TaNbRe2 (space group Fm-3m, #225); GGA-PBEsol; shear modulus 148 GPa; elastic modulus (E) 379 GPa
Cs2Pt(CN)4 (space group I4/mcm, #140); r²SCAN; heat of formation -0.27 eV atom⁻¹
LaCuO2 (space group P63/mmc); GGA-PBEsol; mass density 5.51 g/cc; formation energy ΔE_cp relative to the most competing phases 33 meV/atom
KMoO3 (space group Cmcm); r²SCAN; mass density 4.90 g/cc; formation energy ΔE_cp relative to the most competing phases 35 meV/atom; cohesion energy 5.20 eV atom⁻¹; total density of states (TDOS) at E_F 0.21 per eV per atom